Relaxed structures from a DFT study of a Si dangling bond (backed by three Si, a centre of the Pb family) near the interface of SiO2 on Si(110)

They can include metastable forms and reference structures, such as a clean host or a free molecule. Learned potentials proposed many of the starting structures, and made any amorphous part.

A reaction's end (H8NO73Si152, net moment 1 μB), relaxed in HSE06:
234
Lattice="10.8886 0 0 0 11.5491 0 -0.1241 0.8352 31.0585" pbc="T T T"
Si 1.509 0.308 0.647
Si 1.527 4.089 0.554
Si 7.928 2.158 0.654
Si 2.868 6.043 0.694
Si 7.956 6.076 0.659
Si 1.44 7.893 0.697
Si 2.728 9.86 0.741
Si 2.911 2.194 0.793
Si 8.061 9.922 0.826
Si 6.627 0.209 0.857
Si 6.672 4.128 0.874
Si 6.684 8.028 0.878
Si 0.028 4.107 2.447
Si 0.011 0.288 2.512
Si 9.505 2.191 2.453
Si 9.519 6.03 2.464
Si -0.009 7.948 2.566
Si 9.542 9.899 2.632
Si 4.071 6.031 2.712
Si 3.996 9.874 2.722
Si 5.346 0.24 2.785
Si 4.058 2.199 2.809
Si 5.401 4.112 2.805
Si 5.38 7.983 2.793
Si 1.294 0.27 4.519
Si 8.185 2.184 4.464
Si 1.287 4.116 4.482
Si 8.188 6.03 4.468
Si 1.297 7.952 4.542
Si 6.821 0.258 4.59
Si 2.633 2.195 4.628
Si 6.839 4.109 4.614
Si 2.652 6.032 4.567
Si 6.83 7.957 4.611
Si 2.633 9.885 4.599
Si 8.181 9.887 4.565
Si 9.502 2.184 6.425
Si 10.847 4.114 6.429
Si 9.498 6.038 6.432
Si 5.423 0.263 6.486
Si 10.852 0.261 6.461
Si 4.06 2.191 6.495
Si 5.431 4.11 6.497
Si 4.06 6.031 6.464
Si 5.423 7.956 6.498
Si 10.854 7.954 6.477
Si 4.058 9.886 6.48
Si 9.508 9.883 6.495
Si 1.338 4.112 8.349
Si 1.346 0.261 8.374
Si 6.776 0.261 8.402
Si 2.7 2.188 8.401
Si 8.135 2.186 8.353
Si 6.779 4.112 8.41
Si 2.705 6.033 8.385
Si 8.131 6.039 8.357
Si 1.348 7.959 8.387
Si 6.771 7.962 8.421
Si 2.708 9.885 8.408
Si 8.133 9.884 8.399
Si 4.063 2.189 10.31
Si 9.51 2.186 10.265
Si -0.031 4.115 10.265
Si 5.414 4.112 10.322
Si 4.066 6.041 10.306
Si 9.51 6.046 10.265
Si -0.017 7.962 10.309
Si 5.417 7.963 10.346
Si 4.065 9.888 10.334
Si 9.516 9.885 10.299
Si -0.024 11.808 10.291
Si 5.415 11.81 10.317
Si 2.681 2.19 12.203
Si 8.146 2.188 12.184
Si 1.337 4.129 12.184
Si 6.795 4.124 12.221
Si 2.705 6.046 12.218
Si 8.153 6.048 12.187
Si 1.339 7.97 12.24
Si 8.161 9.886 12.219
Si 1.337 11.807 12.215
Si 6.794 11.806 12.217
Si 6.789 7.977 12.262
Si 2.704 9.887 12.26
Si 4.093 2.187 14.074
Si 9.532 2.195 14.077
Si -0.022 4.125 14.1
Si 5.418 4.12 14.13
Si 4.097 6.074 14.116
Si 9.515 6.059 14.094
Si 9.511 9.888 14.146
Si -0.024 11.813 14.135
Si 5.423 11.817 14.127
Si -0.017 7.973 14.168
Si 5.429 7.994 14.198
Si 4.052 9.901 14.208
Si 1.467 4.124 15.923
Si 2.766 2.167 15.986
Si 8.231 2.208 16.012
Si 6.8 4.099 16.024
Si 2.731 6.078 16.013
Si 8.098 6.053 15.962
Si 8.093 9.909 16.025
Si 6.801 11.858 16.024
Si 1.302 7.974 16.133
Si 1.326 11.839 16.064
Si 6.726 7.991 16.174
Si 2.681 9.897 16.152
Si 4.202 2.172 17.848
Si 0.193 4.21 17.829
Si 9.508 5.943 17.793
Si 9.655 2.345 17.908
Si 9.413 9.972 17.934
Si 5.478 4.136 17.983
Si 4.04 6.006 17.95
Si 10.674 7.974 17.973
Si -0.046 11.819 17.99
Si 5.48 11.751 17.962
Si 5.315 7.94 18.138
Si 3.99 9.954 18.14
O 8.621 2.763 19.128
O 8.589 5.509 19.102
H 2.341 1.337 19.213
N 3 2.121 19.302
H 2.392 2.951 19.337
O 1.102 4.322 19.259
O 3.126 5.986 19.328
O 8.532 10.123 19.329
O 0.93 11.637 19.342
O 6.404 11.71 19.328
O 6.379 4.107 19.372
O 3.133 10.277 19.543
O 6.093 7.673 19.588
Si 7.966 4.135 19.689
H 3.431 2.022 20.223
Si 1.922 5.386 20.199
Si 7.426 10.855 20.24
Si 0.239 7.933 20.252
Si 1.759 10.636 20.335
O 1.011 9.28 20.739
O 1.004 6.579 20.754
H 9.813 7.941 20.914
Si 6.117 8.186 21.112
O 6.67 9.704 21.086
O 8.287 4.132 21.248
O 8.07 11.899 21.291
O 2.505 4.549 21.447
O 1.947 11.49 21.689
O 4.639 8.224 21.789
O 6.987 7.21 22.088
O 3.034 2.135 22.303
O 4.928 3.961 22.356
Si 3.332 3.719 22.535
Si 8.718 4.599 22.709
Si 7.687 0.826 22.787
O 6.587 2.003 22.791
O 9.181 6.154 22.792
Si 2.054 0.986 22.92
O 9.95 3.71 23.229
Si 8.103 7.268 23.28
O 0.684 1.683 23.41
Si 6.072 3.408 23.382
Si 4.457 8.343 23.394
O 8.425 8.859 23.444
O 9.014 1.274 23.56
O 7.352 4.374 23.573
O 7.011 11.151 23.557
O 3.234 9.312 23.753
Si 10.189 2.289 23.968
O 4.093 6.877 23.996
O 5.838 8.905 24.036
O 2.915 4.038 24.063
Si 7.238 9.705 24.194
O 2.7 11.798 24.205
O 0.816 10.105 24.59
H 0.379 9.261 24.7
Si 2.411 10.29 24.746
O 5.328 3.277 24.82
O 7.841 6.842 24.84
Si 3.887 3.798 25.355
Si 3.594 6.708 25.534
O 10.11 2.538 25.569
O 1.993 6.957 25.642
O 7.616 9.931 25.744
O 10.287 7.152 25.941
O 9.068 4.879 26.13
O 3.996 5.24 26.082
Si 8.807 6.473 26.092
H 6.708 0.712 26.278
O 3.255 2.682 26.311
O 2.89 10.047 26.274
O 4.358 7.854 26.358
Si 0.806 7.033 26.738
Si 9.465 3.441 26.754
Si 6.796 10.89 26.778
O 5.331 10.276 26.945
Si 4.088 9.287 27.062
O 8.139 2.801 27.434
O 8.121 7.03 27.438
O 1.383 1.298 27.604
Si 2.656 2.274 27.746
O 0.894 5.76 27.694
O 1.021 8.307 27.688
O 10.495 3.591 27.992
O 7.505 10.861 28.224
O 9.882 12.014 28.381
O 2.187 3.628 28.5
O 9.704 9.418 28.524
O 3.759 1.486 28.626
Si 0.808 4.459 28.622
O 3.878 8.906 28.62
O 7.368 4.949 28.715
Si 7.454 3.355 28.799
Si 7.403 6.545 28.798
Si 0.557 12.109 28.78
O 5.936 2.834 28.876
O 5.895 7.132 28.867
Si 0.377 9.174 28.874
O 1.132 10.604 28.935
Si 8.944 10.795 28.906
Si 4.756 7.993 29.64
Si 4.809 2.053 29.716
O 8.302 2.924 30.118
O 8.276 6.973 30.103
O 0.693 1.313 30.204
O 0.572 4.851 30.168
O 0.501 8.498 30.329
O 3.743 7.008 30.431
O 8.83 10.87 30.505
O 5.527 0.89 30.571
O 3.996 3.023 30.717
O 5.519 8.98 30.657
H 3.543 10.695 30.656
H 5.59 5.02 30.8

A reaction's end (H8NO73Si152, net moment 1 μB), relaxed in HSE06:
234
Lattice="10.8886 0 0 0 11.5491 0 -0.1241 0.8352 31.0585" pbc="T T T"
Si 1.526 4.095 0.536
Si 1.507 0.311 0.635
Si 7.928 2.161 0.646
Si 2.869 6.047 0.682
Si 7.959 6.082 0.65
Si 1.438 7.897 0.686
Si 2.727 9.864 0.728
Si 6.624 0.214 0.846
Si 2.908 2.198 0.78
Si 8.059 9.928 0.813
Si 6.674 4.133 0.864
Si 6.684 8.033 0.868
Si 9.506 2.199 2.444
Si 0.03 4.114 2.434
Si 0.012 0.295 2.503
Si 9.52 6.037 2.456
Si -0.007 7.955 2.558
Si 9.542 9.906 2.619
Si 4.071 6.038 2.702
Si 3.995 9.881 2.709
Si 5.343 0.249 2.774
Si 4.055 2.207 2.798
Si 5.401 4.119 2.793
Si 5.38 7.991 2.783
Si 1.294 0.279 4.511
Si 8.185 2.193 4.453
Si 1.287 4.125 4.472
Si 8.189 6.038 4.459
Si 1.297 7.961 4.533
Si 6.82 0.268 4.577
Si 2.634 2.204 4.621
Si 6.838 4.118 4.603
Si 2.652 6.041 4.556
Si 6.831 7.967 4.6
Si 2.634 9.894 4.588
Si 8.182 9.896 4.553
Si 9.5 2.192 6.416
Si 10.849 4.122 6.42
Si 9.497 6.046 6.425
Si 5.423 0.273 6.473
Si 10.854 0.271 6.455
Si 4.058 2.199 6.491
Si 5.431 4.119 6.486
Si 4.059 6.039 6.454
Si 5.425 7.966 6.488
Si 10.854 7.964 6.469
Si 4.057 9.894 6.469
Si 9.507 9.893 6.485
Si 8.134 2.194 8.344
Si 1.338 4.119 8.344
Si 1.345 0.269 8.373
Si 6.773 0.27 8.392
Si 2.701 2.196 8.403
Si 6.776 4.118 8.402
Si 2.704 6.041 8.376
Si 8.13 6.047 8.351
Si 1.347 7.966 8.38
Si 6.77 7.969 8.414
Si 2.707 9.892 8.398
Si 8.131 9.893 8.391
Si 4.054 2.193 10.325
Si 9.504 2.191 10.262
Si -0.029 4.121 10.264
Si 5.416 4.118 10.317
Si 4.059 6.043 10.302
Si 9.504 6.049 10.264
Si -0.019 7.968 10.302
Si 5.417 7.968 10.341
Si 4.057 9.892 10.33
Si 9.509 9.89 10.296
Si -0.022 11.816 10.295
Si 5.415 11.817 10.308
Si 2.682 2.193 12.235
Si 8.14 2.189 12.183
Si 1.328 4.123 12.19
Si 6.792 4.124 12.218
Si 2.692 6.047 12.211
Si 8.15 6.05 12.189
Si 1.336 7.97 12.237
Si 8.154 9.886 12.217
Si 1.328 11.811 12.233
Si 6.789 11.804 12.21
Si 6.785 7.974 12.262
Si 2.693 9.893 12.253
Si 4.083 2.191 14.123
Si 9.513 2.184 14.086
Si -0.026 4.11 14.11
Si 5.412 4.126 14.121
Si 4.074 6.067 14.114
Si 9.512 6.056 14.102
Si 9.502 9.872 14.143
Si 5.406 11.811 14.11
Si -0.012 7.968 14.172
Si 5.413 7.987 14.192
Si 4.032 9.894 14.199
Si -0.034 11.803 14.158
Si 1.462 4.073 15.934
Si 8.152 2.196 15.982
Si 6.787 4.125 16.015
Si 2.702 6.047 16.01
Si 8.097 6.066 15.969
Si 8.083 9.893 16.017
Si 6.784 11.823 15.997
Si 2.795 2.139 16.071
Si 1.305 7.956 16.14
Si 1.335 11.832 16.074
Si 6.697 7.978 16.182
Si 2.673 9.885 16.154
Si 0.146 4.165 17.811
Si 9.523 5.96 17.798
Si 9.533 2.339 17.873
Si 9.457 9.961 17.895
Si 5.489 11.762 17.94
Si 4.192 2.151 18.007
Si 5.458 4.123 17.957
Si 4.002 5.969 17.953
Si 10.725 7.98 18.021
Si 5.259 7.924 18.149
Si 3.979 9.971 18.145
Si 0.327 0.685 18.179
H 1.284 1.756 18.566
O 8.541 2.792 19.106
O 8.602 5.539 19.106
O 0.992 4.254 19.249
O 3.049 5.904 19.298
O 8.64 10.218 19.294
O 6.439 11.676 19.288
O 6.354 4.195 19.352
O 0.588 11.144 19.401
N 3.397 1.971 19.517
O 3.095 10.278 19.514
O 6.071 7.651 19.576
Si 7.932 4.18 19.68
H 2.61 2.532 19.79
Si 1.863 5.265 20.177
Si 7.48 10.867 20.209
H 3.939 1.686 20.317
Si 0.31 7.882 20.323
Si 1.738 10.534 20.373
O 0.941 6.448 20.758
H 9.867 7.985 20.948
O 1.232 9.089 20.891
O 6.765 9.671 21.027
Si 6.142 8.182 21.093
O 8.262 4.151 21.236
O 8.076 11.916 21.281
O 2.452 4.448 21.431
O 1.878 11.473 21.677
O 4.671 8.264 21.779
O 6.994 7.202 22.08
O 4.903 3.943 22.34
O 3.046 2.072 22.409
Si 3.312 3.664 22.524
Si 8.695 4.595 22.703
Si 7.669 0.822 22.777
O 6.573 1.999 22.778
O 9.178 6.145 22.802
Si 2.011 0.943 22.926
O 9.914 3.69 23.221
Si 8.102 7.263 23.278
O 0.643 1.66 23.399
Si 6.048 3.404 23.364
Si 4.469 8.339 23.384
O 8.427 8.854 23.444
O 6.983 11.133 23.518
O 8.977 1.256 23.59
O 7.326 4.376 23.561
O 3.238 9.291 23.753
Si 10.161 2.274 23.963
O 2.904 4.058 24.046
O 4.108 6.869 23.981
O 5.845 8.889 24.046
Si 7.238 9.704 24.183
O 2.607 11.741 24.228
H 0.398 9.097 24.61
O 0.785 9.971 24.608
Si 2.373 10.226 24.747
O 5.312 3.268 24.809
O 7.837 6.842 24.841
Si 3.87 3.798 25.331
Si 3.602 6.7 25.516
O 10.104 2.533 25.567
O 2.001 6.969 25.631
O 7.617 9.957 25.73
O 10.293 7.142 25.928
O 9.063 4.877 26.13
O 3.988 5.233 26.073
Si 8.811 6.471 26.083
H 6.673 0.723 26.274
O 3.238 2.683 26.295
O 2.873 10.009 26.277
O 4.371 7.835 26.355
Si 9.462 3.437 26.747
Si 0.813 7.027 26.724
Si 6.781 10.899 26.765
O 5.324 10.265 26.937
Si 4.087 9.268 27.05
O 8.137 2.799 27.432
O 8.134 7.031 27.435
O 1.384 1.288 27.6
Si 2.655 2.27 27.73
O 0.909 5.745 27.668
O 1.011 8.288 27.697
O 10.49 3.588 27.989
O 7.496 10.872 28.211
O 9.879 12.014 28.37
O 2.184 3.614 28.503
O 9.692 9.417 28.518
O 3.763 1.489 28.613
Si 0.81 4.454 28.607
O 3.88 8.895 28.613
O 7.382 4.952 28.724
Si 7.458 3.357 28.794
Si 7.415 6.548 28.793
Si 0.554 12.104 28.771
O 5.938 2.845 28.879
O 5.907 7.131 28.87
Si 0.363 9.168 28.868
O 1.122 10.597 28.934
Si 8.934 10.798 28.89
Si 4.761 7.99 29.631
Si 4.808 2.057 29.704
O 8.306 2.922 30.116
O 8.286 6.98 30.101
O 0.685 1.308 30.197
O 0.574 4.861 30.153
O 0.483 8.502 30.33
O 3.752 7.005 30.429
O 8.821 10.876 30.491
O 5.525 0.894 30.563
H 3.544 10.699 30.645
O 3.996 3.023 30.712
O 5.516 8.983 30.652
H 5.588 5.025 30.793
